Computed values

Cu1 Ru1 Zn4 in Amm2, orthorhombic by DFT-r2SCAN => square root of the Fermi-surface average of v_F² 5.16 10⁵ m/s, a-axis plasma frequency 5.25 eV, plasma frequency ωp along b 4.99 eV, unscreened plasma frequency along c 4.98 eV
ordered Ta0.5Nb0.5C in P4/mmm, tetragonal by DFT-r2SCAN => square root of the Fermi-surface average of v_F² 9.04 10⁵ m/s, a-axis plasma frequency 7.83 eV, plasma frequency ωp along b 7.83 eV, unscreened plasma frequency along c 8.02 eV
Cu4 Se3 in R-3m, rhombohedral by DFT-r2SCAN => square root of the Fermi-surface average of v_F² 3.30 10⁵ m/s, a-axis plasma frequency 3.76 eV, plasma frequency ωp along b 3.76 eV, unscreened plasma frequency along c 1.83 eV
P4 Si1 in R-3m, rhombohedral by DFT-r2SCAN => square root of the Fermi-surface average of v_F² 12.02 10⁵ m/s, a-axis plasma frequency 8.74 eV, plasma frequency ωp along b 8.74 eV, unscreened plasma frequency along c 9.07 eV
Ru2 Y1 in Fd-3m, cubic by DFT-r2SCAN => square root of the Fermi-surface average of v_F² 3.51 10⁵ m/s, a-axis plasma frequency 3.88 eV, plasma frequency ωp along b 3.88 eV, unscreened plasma frequency along c 3.88 eV
Au2 Sb1 Sn1 in P63/mmc, hexagonal by DFT-r2SCAN => square root of the Fermi-surface average of v_F² 9.59 10⁵ m/s, a-axis plasma frequency 6.57 eV, plasma frequency ωp along b 6.57 eV, unscreened plasma frequency along c 6.23 eV
YSc3 in Cmcm by DFT-r2SCAN => square root of the Fermi-surface average of v_F² 1.82 10⁵ m/s, a-axis plasma frequency 2.07 eV, plasma frequency ωp along b 0.62 eV, unscreened plasma frequency along c 1.11 eV
ScHfTe3 in R-3 by DFT-r2SCAN => square root of the Fermi-surface average of v_F² 3.33 10⁵ m/s, a-axis plasma frequency 2.23 eV, plasma frequency ωp along b 2.23 eV, unscreened plasma frequency along c 1.65 eV
Co1 Sb1 Ta1 in F-43m, cubic by DFT-r2SCAN => square root of the Fermi-surface average of v_F² 3.54 10⁵ m/s, a-axis plasma frequency 4.18 eV, plasma frequency ωp along b 4.18 eV, unscreened plasma frequency along c 4.18 eV
B2 Hf2 Tc1 in P4/mbm, tetragonal by DFT-r2SCAN => square root of the Fermi-surface average of v_F² 5.85 10⁵ m/s, a-axis plasma frequency 2.83 eV, plasma frequency ωp along b 2.83 eV, unscreened plasma frequency along c 5.59 eV
Au6 Cd1 Y2 in Fmmm, orthorhombic by DFT-r2SCAN => square root of the Fermi-surface average of v_F² 6.52 10⁵ m/s, a-axis plasma frequency 4.14 eV, plasma frequency ωp along b 5.32 eV, unscreened plasma frequency along c 3.88 eV
C1 N1 Zr2 in R-3m, rhombohedral by DFT-r2SCAN => square root of the Fermi-surface average of v_F² 8.97 10⁵ m/s, a-axis plasma frequency 6.52 eV, plasma frequency ωp along b 6.52 eV, unscreened plasma frequency along c 6.36 eV
Ag1 Zn3 in P-6m2, hexagonal by DFT-r2SCAN => square root of the Fermi-surface average of v_F² 12.41 10⁵ m/s, a-axis plasma frequency 7.79 eV, plasma frequency ωp along b 7.79 eV, unscreened plasma frequency along c 8.30 eV
Ca2 Hf1 O6 Ta1 in P21/c, monoclinic by DFT-r2SCAN => square root of the Fermi-surface average of v_F² 1.77 10⁵ m/s, a-axis plasma frequency 0.82 eV, plasma frequency ωp along b 1.09 eV, unscreened plasma frequency along c 1.01 eV
ScZrN2 in P4/mmm by DFT-r2SCAN => square root of the Fermi-surface average of v_F² 9.43 10⁵ m/s, a-axis plasma frequency 6.55 eV, plasma frequency ωp along b 6.55 eV, unscreened plasma frequency along c 6.50 eV
KY2CCl2 in P63/mmc by DFT-r2SCAN => square root of the Fermi-surface average of v_F² 4.85 10⁵ m/s, a-axis plasma frequency 3.45 eV, plasma frequency ωp along b 3.45 eV, unscreened plasma frequency along c 0.80 eV
Ta1 W1 in Fd-3m, cubic by DFT-r2SCAN => square root of the Fermi-surface average of v_F² 7.39 10⁵ m/s, a-axis plasma frequency 7.86 eV, plasma frequency ωp along b 7.86 eV, unscreened plasma frequency along c 7.86 eV
Ba1 Sb2 Sc1 in P21/c, monoclinic by DFT-r2SCAN => square root of the Fermi-surface average of v_F² 5.02 10⁵ m/s, a-axis plasma frequency 0.62 eV, plasma frequency ωp along b 1.24 eV, unscreened plasma frequency along c 3.22 eV, ωp,max/ωp,mid (r2SCAN) 2.6
Cd1 N1 Ti3 in Pm-3m, cubic by DFT-r2SCAN => square root of the Fermi-surface average of v_F² 2.43 10⁵ m/s, a-axis plasma frequency 2.58 eV, plasma frequency ωp along b 2.58 eV, unscreened plasma frequency along c 2.58 eV
Ta3NbC4 in Pm-3m by DFT-r2SCAN => square root of the Fermi-surface average of v_F² 9.22 10⁵ m/s, a-axis plasma frequency 7.94 eV, plasma frequency ωp along b 7.94 eV, unscreened plasma frequency along c 7.94 eV
Al7 Ge1 Re4 in P4mm, tetragonal by DFT-r2SCAN => square root of the Fermi-surface average of v_F² 3.19 10⁵ m/s, a-axis plasma frequency 3.09 eV, plasma frequency ωp along b 3.09 eV, unscreened plasma frequency along c 3.00 eV
ordered NiGe0.5Si0.5 in P21/m, monoclinic by DFT-r2SCAN => square root of the Fermi-surface average of v_F² 7.08 10⁵ m/s, a-axis plasma frequency 5.54 eV, plasma frequency ωp along b 5.52 eV, unscreened plasma frequency along c 4.74 eV
Au7 Cu4 Ge1 in P4/mmm, tetragonal by DFT-r2SCAN => square root of the Fermi-surface average of v_F² 9.68 10⁵ m/s, a-axis plasma frequency 6.92 eV, plasma frequency ωp along b 6.92 eV, unscreened plasma frequency along c 6.56 eV
In1 Sn4 in P6/mmm, hexagonal by DFT-r2SCAN => square root of the Fermi-surface average of v_F² 13.77 10⁵ m/s, a-axis plasma frequency 9.49 eV, plasma frequency ωp along b 9.49 eV, unscreened plasma frequency along c 7.86 eV